bare GaN(10-10), ordered monolayer of the carboxylic acid C12H22O2 (R-COOH → RCOO* + H*, R = undec-10-enyl, H* on a surface anion), 2.43 molecules per nm², 2 per cell by BEEF-vdW on rev-vdW-DF2 geometries (remark: not checked against measurements) => SAM formation energy per molecule vs the unfunctionalized surface and gas-phase precursor (negative if exothermic) -3.86 eV
pristine (110) facet of Cu, ordered monolayer of the thiol C18H38S (R-SH → RS* + ½ H2, R = octadecyl), 3.72 molecules per nm², 1 per cell by r2SCAN+rVV10 on rev-vdW-DF2 geometries (remark: not checked against measurements; without the metal adatoms that real thiolates bind; a thicker slab binds a little more weakly) => SAM formation energy per molecule vs the unfunctionalized surface and gas-phase precursor (negative if exothermic) -3.13 eV
bare Pt(111), ordered monolayer of the phosphonic acid C6H6F9O3P (R-PO(OH)2 → RPO3H* + ½ H2, R = 1H,1H,2H,2H-perfluorohexyl), 3.75 molecules per nm², 1 per cell by r2SCAN+rVV10 on rev-vdW-DF2 geometries (remark: not checked against measurements) => SAM formation energy per molecule vs the unfunctionalized surface and gas-phase precursor (negative if exothermic) -1.54 eV, bare-surface work function Φ$_{0}$ 5.85 eV
pristine (111) facet of Rh, ordered monolayer of the thiol C11H24S (R-SH → RS* + ½ H2, R = undecyl), 4.02 molecules per nm², 1 per cell by BEEF-vdW on rev-vdW-DF2 geometries (remark: not checked against measurements) => SAM formation energy per molecule vs the unfunctionalized surface and gas-phase precursor (negative if exothermic) -2.24 eV, bare-surface work function Φ$_{0}$ 5.36 eV
bare W(110), ordered monolayer of the carboxylic acid C12H24O2 (R-COOH → RCOO* + ½ H2, R = undecyl), 4.04 molecules per nm², 2 per cell by r2SCAN+rVV10 on rev-vdW-DF2 geometries (remark: not checked against measurements; a carboxylate has bent over, and binds through its carbon too) => SAM formation energy per molecule vs the unfunctionalized surface and gas-phase precursor (negative if exothermic) -3.12 eV
bare (001) surface of the monoclinic polymorph of ZrO$_{2}$, ordered monolayer of the thiol C4H10S (R-SH → RS* + H*, R = butyl, H* on a surface anion), 3.73 molecules per nm², 1 per cell by rev-vdW-DF2 (remark: not checked against measurements; the surface may rebuild to a lower form) => SAM formation energy per molecule vs the unfunctionalized surface and gas-phase precursor (negative if exothermic) -1.66 eV, SAM formation energy per area vs the unfunctionalized surface and gas-phase precursor (favorable when negative) -6.2 eV/nm²
clean rutile TiO$_{2}$ (110) surface, ordered monolayer of the thiol C7H8S (R-SH → RS* + H*, R = benzyl, H* on a surface anion), 3.49 molecules per nm², 2 per cell by r2SCAN+rVV10 on rev-vdW-DF2 geometries (remark: not checked against measurements; sensitive to the slab's thickness; protons moved, so the layer isn't quite the equation's product) => SAM formation energy per molecule vs the unfunctionalized surface and gas-phase precursor (negative if exothermic) -1.40 eV
uncoated NiAl(110) substrate, ordered monolayer of the thiol C12H23F3S (R-SH → RS* + ½ H2, R = 12,12,12-trifluorododecyl), 4.33 molecules per nm², 1 per cell by rev-vdW-DF2 (remark: not checked against measurements) => SAM formation energy per molecule vs the unfunctionalized surface and gas-phase precursor (negative if exothermic) -2.12 eV, SAM formation energy per area vs the unfunctionalized surface and gas-phase precursor (favorable when negative) -9.2 eV/nm², bare-surface work function Φ$_{0}$ 4.95 eV
pristine (111) facet of Ni, ordered monolayer of the carboxylic acid C12H25NO2 (R-COOH → RCOO* + ½ H2, R = 11-aminoundecyl), 3.85 molecules per nm², 1 per cell by BEEF-vdW on rev-vdW-DF2 geometries (remark: not checked against measurements) => SAM formation energy per molecule vs the unfunctionalized surface and gas-phase precursor (negative if exothermic) -1.41 eV, bare-surface work function Φ$_{0}$ 5.28 eV
pristine (110) facet of Mo, ordered monolayer of the thiol C7H8S (R-SH → RS* + ½ H2, R = benzyl), 4.09 molecules per nm², 2 per cell by optB88-vdW on rev-vdW-DF2 geometries (remark: not checked against measurements) => SAM formation energy per molecule vs the unfunctionalized surface and gas-phase precursor (negative if exothermic) -2.98 eV
bare Ru(0001), ordered monolayer of the thiol C6H6S (R-SH → RS* + ½ H2, R = phenyl), 3.17 molecules per nm², 1 per cell by BEEF-vdW on rev-vdW-DF2 geometries (remark: not checked against measurements; a ring has leant over, and binds through its carbons) => SAM formation energy per molecule vs the unfunctionalized surface and gas-phase precursor (negative if exothermic) -1.67 eV
clean hexagonal La$_{2}$O$_{3}$(0001) slab, ordered monolayer of the alcohol C8H18O (R-OH → RO* + H*, R = octyl, H* on a surface anion), 2.99 molecules per nm², 2 per cell by optB88-vdW on rev-vdW-DF2 geometries (remark: not checked against measurements; includes a rearrangement of the surface) => SAM formation energy per molecule vs the unfunctionalized surface and gas-phase precursor (negative if exothermic) -2.00 eV
pristine (111) facet of Ag, ordered monolayer of the amine C4H11N (R-NH2 → RNH2*, R = butyl), 5.56 molecules per nm², 2 per cell by rev-vdW-DF2 (remark: not checked against measurements; not every molecule is bonded to the surface) => SAM formation energy per molecule vs the unfunctionalized surface and gas-phase precursor (negative if exothermic) -0.81 eV, SAM formation energy per area vs the unfunctionalized surface and gas-phase precursor (favorable when negative) -4.5 eV/nm²
uncoated MgO(100) substrate, ordered monolayer of C6H6O (R-OH → RO* + H*, R = phenyl, H* on a surface anion), 4.55 molecules per nm², 2 per cell by BEEF-vdW on rev-vdW-DF2 geometries (remark: not checked against measurements; protons moved, so the layer isn't quite the equation's product) => SAM formation energy per molecule vs the unfunctionalized surface and gas-phase precursor (negative if exothermic) -0.76 eV
bare AlN(10-10), ordered monolayer of the carboxylic acid C9H18O2 (R-COOH → RCOO* + H*, R = octyl, H* on a surface anion), 3.24 molecules per nm², 1 per cell by r2SCAN+rVV10 on rev-vdW-DF2 geometries (remark: not checked against measurements) => SAM formation energy per molecule vs the unfunctionalized surface and gas-phase precursor (negative if exothermic) -5.40 eV
uncoated ZrN(100) substrate, ordered monolayer of the thiol C4H10S (R-SH → RS* + ½ H2, R = butyl), 3.82 molecules per nm², 2 per cell by BEEF-vdW on rev-vdW-DF2 geometries (remark: not checked against measurements) => SAM formation energy per molecule vs the unfunctionalized surface and gas-phase precursor (negative if exothermic) -1.81 eV, bare-surface work function Φ$_{0}$ 2.71 eV
pristine (0001) facet of Co, ordered monolayer of the phosphonic acid C10H6F17O3P (R-PO(OH)2 → RPO3* + H2, R = 1H,1H,2H,2H-perfluorodecyl), 3.81 molecules per nm², 2 per cell by r2SCAN+rVV10 on rev-vdW-DF2 geometries (remark: not checked against measurements) => SAM formation energy per molecule vs the unfunctionalized surface and gas-phase precursor (negative if exothermic) -2.43 eV, bare-surface work function Φ$_{0}$ 5.12 eV
pristine (0001) facet of Ti, ordered monolayer of the phosphonic acid C4H11O3P (R-PO(OH)2 → RPO3H* + ½ H2, R = butyl), 4.49 molecules per nm², 1 per cell by r2SCAN+rVV10 on rev-vdW-DF2 geometries (remark: not checked against measurements; r2SCAN+rVV10's magnetism here may be an artefact; without spin, though the layer may be magnetic) => SAM formation energy per molecule vs the unfunctionalized surface and gas-phase precursor (negative if exothermic) -4.46 eV
bare θ-TaN(0001), ending in Ta, ordered monolayer of the thiol C8H18S (R-SH → RS* + ½ H2, R = octyl), 4.48 molecules per nm², 1 per cell by BEEF-vdW on rev-vdW-DF2 geometries (remark: not checked against measurements; the uncoated surface has a lower, rebuilt form) => SAM formation energy per molecule vs the unfunctionalized surface and gas-phase precursor (negative if exothermic) -2.93 eV
uncoated TiN(100) substrate, ordered monolayer of the phosphonic acid C11H25O4P (R-PO(OH)2 → RPO3H* + ½ H2, R = 11-hydroxyundecyl), 3.2 molecules per nm², 2 per cell by rev-vdW-DF2 (remark: not checked against measurements) => SAM formation energy per molecule vs the unfunctionalized surface and gas-phase precursor (negative if exothermic) -3.89 eV, SAM formation energy per area vs the unfunctionalized surface and gas-phase precursor (favorable when negative) -12.4 eV/nm², bare-surface work function Φ$_{0}$ 3.18 eV
bare Ir(111), ordered monolayer of the alkyne C6H10 (R-C≡CH → RCC* + ½ H2, R = butyl), 4.49 molecules per nm², 2 per cell by BEEF-vdW on rev-vdW-DF2 geometries (remark: not checked against measurements; a thicker slab probably binds a little more strongly) => SAM formation energy per molecule vs the unfunctionalized surface and gas-phase precursor (negative if exothermic) -1.31 eV